Simulation summary

compound, method, remark, result
elementary step CH3CH(CH3)OH* + * → CH3CH(CH3)O* + H* on Ru(0001), harmonic transition-state theory on r2SCAN+rVV10//rev-vdW-DF2, the same calculation in rev-vdW-DF2 missed its lab check on barriers, "log10 of the forward rate coefficient in s⁻¹ at 200 °C 7.1; log10 of the forward rate coefficient in s⁻¹ at 300 °C 8.1; log10 of the forward rate coefficient in s⁻¹ at 400 °C 8.8; log10 of the reverse rate constant in s⁻¹ at 300 °C, per site at unit coverages 0.0; base-10 logarithm of the reactive sticking coefficient at 300 °C 0.0"
elementary step Ir(CH2CHCH2)3* + O* → Ir(CH2CHCH2)2(CH2CCH2)* + OH* on Ir(111), harmonic transition-state theory on rev-vdW-DF2, "this method missed its lab check on barriers; a lower path, on which other bonds change too, may exist", "log10 of the forward reaction rate per site in s⁻¹ at unit coverages and 200 °C 2.3; log10 of the forward reaction rate per site in s⁻¹ at unit coverages and 300 °C 4.2; log10 of the forward reaction rate per site in s⁻¹ at unit coverages and 400 °C 5.6; log10 of the reverse rate constant in s⁻¹ at 300 °C, per site at unit coverages -18.1"
the reaction SiF2* → SiF* + F* on Mo(110), harmonic transition-state theory on rev-vdW-DF2, this method missed its lab check on barriers, "log10 of the forward rate coefficient in s⁻¹ at 200 °C 9.3; log10 of the forward rate coefficient in s⁻¹ at 300 °C 9.9; log10 of the forward rate coefficient in s⁻¹ at 400 °C 10.3; log10 of the reverse rate constant in s⁻¹ at 300 °C, per site at unit coverages 6.1; base-10 logarithm of the reactive sticking coefficient at 300 °C 0.0"
elementary step SiI(CH3)3* + * → Si(CH3)3* + I* on Cu(111), harmonic transition-state theory on rev-vdW-DF2, this method missed its lab check on barriers, "log10 of the forward rate coefficient in s⁻¹ at 200 °C 5.0; log10 of the forward rate coefficient in s⁻¹ at 300 °C 6.3; log10 of the forward rate coefficient in s⁻¹ at 400 °C 7.2; log10 of the reverse rate constant in s⁻¹ at 300 °C, per site at unit coverages 0.5; base-10 logarithm of the reactive sticking coefficient at 300 °C -4.4"
the reaction AlCl* → Al* + Cl* on Rh(111), harmonic transition-state theory on rev-vdW-DF2, this method missed its lab check on barriers, "log10 of the forward rate coefficient in s⁻¹ at 200 °C 2.8; log10 of the forward rate coefficient in s⁻¹ at 300 °C 4.4; log10 of the forward rate coefficient in s⁻¹ at 400 °C 5.6; log10 of the reverse rate constant in s⁻¹ at 300 °C, per site at unit coverages 9.6; base-10 logarithm of the reactive sticking coefficient at 300 °C 0.0"
SiHF3* → SiF3* + H* on the Si/Ti-terminated C54-TiSi2(131) surface (lattice parameters a < b < c), harmonic transition-state theory on optB88-vdW//rev-vdW-DF2, "the same calculation in rev-vdW-DF2 missed its lab check on barriers; no saddle, as the path falls straight to the products", "log10 of the forward rate coefficient in s⁻¹ at 200 °C 11.2; log10 of the forward rate coefficient in s⁻¹ at 300 °C 11.4; log10 of the forward rate coefficient in s⁻¹ at 400 °C 11.5; log10 of the reverse rate constant in s⁻¹ at 300 °C, per site at unit coverages 10.5; base-10 logarithm of the reactive sticking coefficient at 300 °C 0.0"
CHNH2* → NH2* + CH* on Al/Ni-terminated NiAl(110), harmonic transition-state theory on rev-vdW-DF2, this method missed its lab check on barriers, "log10 of the forward rate coefficient in s⁻¹ at 200 °C 5.0; log10 of the forward rate coefficient in s⁻¹ at 300 °C 6.6; log10 of the forward rate coefficient in s⁻¹ at 400 °C 7.7; log10 of the reverse rate constant in s⁻¹ at 300 °C, per site at unit coverages 1.6"
elementary step SiBr2Cl* + * → SiBrCl* + Br* on tetragonal WSi2(112) with Si termination, harmonic transition-state theory on RPBE//rev-vdW-DF2, -, "log10 of the forward rate coefficient in s⁻¹ at 200 °C 7.6; log10 of the forward rate coefficient in s⁻¹ at 300 °C 8.4; log10 of the forward rate coefficient in s⁻¹ at 400 °C 9.0; log10 of the reverse rate constant in s⁻¹ at 300 °C, per site at unit coverages 5.7"